Computed values

1. Al2SiZr (space group I4/mmm, tetragonal): HISS+SOC density of states within about 0.2 eV of the Fermi level 0.325 states/eV per atom, mean Fermi velocity 6.321 10⁵ m/s
2. monoclinic CaGe2O5, -2% uniaxial strain along [010]: r2SCAN lattice constant a 6.601 Å, lattice constant b 8.611 Å, lattice constant c 6.929 Å, density 4.872 g/cm³, mean distance to the nearest neighbour 1.831 Å, shortest distance from Ge to its first shell of neighbours 1.747 Å; vs experimental value: unstrained CaGe2O5 (phase not stated): density 4.86 g/cm³
3. ordered HfSe1.5Te0.5 (space group P3m1, trigonal), -0.75% uniaxial strain along [1-100]: r²SCAN+D3(BJ) density of states within about 0.2 eV of the Fermi level 0.144 states/eV per atom, energy relative to the unstrained cell 0.483 meV/atom, uniaxial stress, positive in tension -0.797 GPa
4. GeLu2MgO6 (space group R3, rhombohedral), -1.2% biaxial strain in the (0001) plane: PBEsol calculated band gap 4.16 eV